Q: What does r²SCAN on r²SCAN+rVV10 geometries give for a surface N atom (bonded to H and Si, and to V of the adsorbate; donating an H bond to N; level with the adsorbate-free surface's top heavy atom) beside the adsorbed product of the step N-H* + VO(OiPr)3 → N-VO(OiPr)2* + iPrOH on β-Si$_{3}$N$_{4}$(0001) surface with 6.0 NH$_{2}$ and 6.0 NH groups per nm² (coverage 0.67 per nm²) (remark: the product may have lower forms)?
A: The Bader charge of N (ground state) is -1.65 e and the Bader charge of N (with the core hole, counting its charge) is -1.42 e.

Q: What does r²SCAN on r²SCAN+rVV10 geometries give for a surface N atom (bonded to H and 3 Ti, and to Al of the adsorbate; donating an H bond to N; 0.2 Å above the adsorbate-free surface's top heavy atom) beside intact adsorbed AlEt3 on fully NH-covered TiN(111), with NH on the N sites that continue the bulk lattice (coverage 1.08 per nm²) (remark: an idealized termination)?
A: The Bader charge of N (ground state) is -1.72 e and the Bader charge of N (with the core hole, counting its charge) is -1.49 e.